Calculated properties

compound, system, method, remark, quadrupole coupling C_Q of ⁷¹Ga [MHz]
"In-Ga-Zn oxide (amorphous, 2:3:1 metal atomic ratio)", "Ga atom (bonded to 4 O; to 5 O without the defect; 3.69 Å from the defect) at interstitial H (charge -1; as H on metal; nearest metals In at 1.9 Å, In at 2.0 Å, Ga at 3.0 Å, Ga at 3.2 Å and In at 3.4 Å)", LAK on r2SCAN geometries, such values missed their lab check; a learned potential made the glass; the structure isn't a minimum in HSE06; usually not the lowest form at this charge, -17.7